First-principles data

r2SCAN molecular dynamics predicts that the recoil ejection of GeF from the surface of clean Ge(100)-p(2×2) buckled-dimer surface after addition of 3.1 F atoms per nm² (recoil: 5.666 eV to whole GeF, direction: outward normal, Ge-Ge bonds to surface: 3, depth of group's Ge below highest atom: 1.67 Å, cell: 1.28 nm², temperature: 0 K, one trajectory) has an E$_{k}$ of GeF normal to the surface (t = 174.07 fs) of 0.66 eV and an E$_{k}$ of GeF normal to the surface (t = 219.84 fs) of 0.48 eV.